DFT results

| Crystal | Symmetry | System | Method | Remark | Result |
|---|---|---|---|---|---|
| orthorhombic As4 B2 Ba3 | P212121 | pressurized to 6 GPa | GGA-PBEsol | - | effective mass of electrons 0.36 m_0 |
| AlBN2 | Cm | -1% biaxial strain in the (001) plane | PET-OMat-S (machine-learned potential) | - | atomic volume 9 Å³ per atom |
| orthorhombic Hf2ZrNbO8 (hafnium zirconium niobium oxide) | Pmm2 | - | DFT-LDA | - | atomic volume 10 Å³ per atom |
| rhombohedral Hf1 Mg1 O6 Sn1 Zn1 | R3 | uniaxial [0001] strain of -1.2% | SCAN | - | strain energy 1.192 meV atom⁻¹; uniaxial stress (tension positive) -2.620 GPa |
| In2YAlN4 | Ama2 | - | GGA-PBEsol | doubtful: it relaxed to a cell whose proportions differ from the given one's by over 8% | atomic volume 15 Å³ per atom |
| WMoSb2 | P-6m2 | +0.8% biaxial strain in the (10-10) plane | PET-MAD-S 1.6 (machine-learned potential) | - | atomic volume 20 Å³ per atom |
| orthorhombic Fe1 H1 Se2 | Pnnm | -1% biaxial strain parallel to (001) | GGA-PBE | - | unit cell dimension a 5.226 Å; cell parameter along the b axis 5.848 Å; cell length c 3.693 Å; crystal density 6.320 g/cm3; ⟨d_NN⟩ 1.882 Å; minimum first-shell coordination distance d_min of Fe 2.402 Å |
| orthorhombic NiAuSn8 intermetallic | C222 | uniaxial [010] strain of -2.25% | MACE-MPA-0 (machine-learned potential) | - | strain energy 2.254 meV atom⁻¹; uniaxial stress (tension positive) -1.293 GPa |